polar Pca2₁ phase of HfO₂ with 6.25 cat.% Sr and compensating vacancies on 3.12% of O sites, (111)-oriented film at 0% epitaxial strain, biaxial, one Hf₃₀Sr₂O₆₂ special quasirandom structure, uniform switching in which polar layers become spacers and vice versa by r2SCAN (remark: not checked against measurements) → polarization reversal barrier 67.1 meV per formula unit, reaction energy of polarization switching, E_final − E_initial, without dopant rearrangement 53.5 meV per formula unit, Ps = ΔP/2 along the c axis 43.9 μC/cm2
polar orthorhombic (Pca21) Hf0.5Zr0.5O2 with Sr on 3.12% of the cation sites and compensating vacancies on 1.56% of the O sites, (001) film at 0% biaxial strain, one quasi-random Zr16Hf15SrO63 cell, uniform polarization reversal through the tetragonal structure by LDA (remark: not checked against measurements) → polarization reversal barrier 52.3 meV per formula unit, reaction energy of polarization switching, E_final − E_initial, without dopant rearrangement 27.1 meV per formula unit, Ps = ΔP/2 along the c axis 50.9 μC/cm2
La- and V-codoped o-ZrO₂ (Pca2₁), La at 3.12% and V at 3.12% of the cation sublattice, zero pressure, single Zr₃₀LaVO₆₄ SQS realization, lowest switching path found with all atoms free to move independently, 32 f.u. by r²SCAN+rVV10 (remark: not checked against measurements) → polarization reversal barrier 12.8 meV per formula unit
wurtzite-phase ZnS, stress-free, uniform polarization reversal through the layered hexagonal structure by RPA@r²SCAN on r²SCAN+rVV10 geometries (remark: not checked against measurements) → polarization reversal barrier 323.7 meV per formula unit
wurtzite ZnO doped with Na on 4.17% of cation sites and charge-compensated by vacancies on 2.08% of the O sites, zero pressure, single Zn₄₆Na₂O₄₇ SQS realization, lowest switching path found with all atoms free to move independently, 48 f.u. by LDA (remark: not checked against measurements) → polarization reversal barrier 55.5 meV per formula unit
polar orthorhombic (Pca21) HfO2 with Gd on 6.25% of the cation sites and compensating vacancies on 1.56% of the O sites, (111) film at +3% biaxial strain, one quasi-random Hf30Gd2O63 cell, lowest unconstrained path found for polarization reversal in 32 formula units by PBEsol (remark: not checked against measurements) → polarization reversal barrier 20.3 meV per formula unit
wurtzite ZnO co-doped with Na (16.7% of cation sites) and In (16.7% of cation sites), no applied stress, one quasirandom Zn₃₂Na₈In₈O₄₈ supercell, single-domain homogeneous reversal by way of the h-BN-type structure by r2SCAN (remark: not checked against measurements) → polarization reversal barrier 37.4 meV per formula unit, reaction energy of polarization switching, E_final − E_initial, without dopant rearrangement -5.8 meV per formula unit, Ps = ΔP/2 along the c axis 75.0 μC/cm2